Q: What does r2SCAN+rVV10 give for chlorine adatom on the clean NiAl (110) surface (coverage 1.08 per nm²)?
A: The adsorption-induced deformation energy of the surface is 0.15 eV, the interaction energy of the deformed adsorbate and surface is -3.56 eV, the nonlocal dispersion contribution to the adsorption energy is -0.15 eV, the change in zero-point energy upon adsorption is 0.03 eV and the highest harmonic wavenumber of the adsorbate is 375 cm⁻¹.

Q: What does r²SCAN give for a nearest-neighbor V_In–Si_In pair in indium phosphide (InP) (charge -2, Cs symmetry, local vibrational mode: the 3rd highest of 6 found about its light atoms) (remark: further local modes may be missing)?
A: The Δω_harm (²⁸Si→³⁰Si at defect Si) is -7.6 cm⁻¹.

Task: estimate the r2SCAN+rVV10 result for the reaction O-H* + Ta(NMe2)5 → O-Ta(NMe2)4* + HNMe2 (Ta(NMe2)5 = pentakis(dimethylamido)tantalum) on methylated amorphous SiO2 (a model of SiOCH), with 2.8 Si-CH3 and 1.4 OH per nm² (1.45 nm² cell) (remark: not checked against measurements; one patch of a glass that a learned potential made; the slab may have a lower form).
Answer: reaction energy before product desorption, relative to the separated reactants -1.71 eV, overall reaction energy, separated reactants to separated products -1.38 eV and ΔE_des (gaseous product) 0.32 eV

Q: What does RPBE//rev-vdW-DF2 give for MoOBr4(ads) → MoBr4(ads) + O(ads) on Si-terminated Mo3Si(110)?
A: The activation energy from the adsorbed reactant is 0.47 eV and the apparent activation barrier, referenced to the gas-phase reactant is -1.41 eV.

Task: estimate the r2SCAN-D4//ωB97X-D3(BJ) result for the gas-phase dissociation AsMe2(NHMe) → AsMe2 + NHMe (remark: not checked against measurements).
Answer: BDE(0 K) 2.42 eV

Q: What does r²SCAN give for Ge-doped antipolar orthorhombic Pbca Hf0.5Zr0.5O2 with 6.25% of the cation sites occupied by Ge (clamped to the polar phase's (111) plane at +1% biaxial strain, in its own lowest orientation, one quasi-random Hf15Zr15Ge2O64 cell) (remark: not checked against measurements)?
A: The pseudocubic lattice parameter, shortest axis is 5.047 angstrom, the middle pseudocubic lattice parameter is 5.101 angstrom and the maximum pseudocubic lattice parameter is 5.261 angstrom.

Task: estimate the r2SCAN+rVV10 result for InMe3 adsorbed on bare wurtzite ZnO(10-10) (coverage 0.75 per nm², intact) (remark: partly dissociated, with a bond stretched by over 18%; at best metastable, as a reacted form is lower in r2SCAN+rVV10).
Answer: adsorption-induced deformation energy of the surface 0.73 eV, deformation energy of the adsorbate 1.63 eV, interaction energy of the deformed adsorbate and surface -4.27 eV and nonlocal dispersion contribution to the adsorption energy -0.40 eV

Task: estimate the r²SCAN result for Li on Mg's site in rutile MgF2 (P42/mnm).
Answer: Bader charge on Li for defect charge state q = -1 0.92 e

Q: What does r2SCAN-D4//ωB97X-D3(BJ) give for the gas-phase dissociative electron attachment e⁻ + TaF3(OH) → TaF3⁻ + OH (remark: not checked against measurements)?
A: The thermodynamic threshold energy at 0 K is 4.16 eV.

Task: estimate the scalar-relativistic Hartree-Fock result for a free pair of neutral palladium and cadmium atoms (lowest electronic state found, relative to the separate atoms) (remark: not checked against measurements).
Answer: pair potential V(r) at r = 0.35 Å 8618.6 eV, pair potential V(r) at r = 0.4 Å 5924.2 eV, pair potential V(r) at r = 0.45 Å 4260.7 eV, pair potential V(r) at r = 0.5 Å 3163.2 eV, pair potential V(r) at r = 0.6 Å 1809.3 eV and pair potential V(r) at r = 0.7 Å 1032.5 eV

Task: estimate the RPBE + a Boltzmann size-effect model result for Al5W intermetallic (P6_322) (averaged over orientations, single crystal with fully diffuse surfaces) (remark: not checked against measurements; its bulk resistivity comes from a calculation that missed its lab check).
Answer: ρ(295 K) of a square wire, w = h = 5 nm 63.4 μΩ-cm, ρ(295 K) of a square wire, w = h = 10 nm 38.1 μΩ-cm, ρ(295 K) of a square wire, w = h = 20 nm 25.1 μΩ-cm and ρ(295 K) of a square wire, w = h = 50 nm 17.3 μΩ-cm

Task: estimate the B3LYP-D4/C-PCM result for the aqueous cleavage of the Ga-O bond of [Ga(OH)3-OSi(OH)3]⁻ (a cluster model of a silicate of Ga) by water (3 further explicit waters, in pure water, hydrolysis) (remark: this method missed its lab check; the metal has fewer neighbors than in many solids, so may react far more easily than its film; the metal may hold too few waters; ωB97M-V's barriers on metals are below measured ones; forms with a further bridge, which can be much lower, were left out).
Answer: ΔG at 25 °C from the lower to the upper of the two points defining the ωB97M-V barrier 72.7 kJ mol⁻¹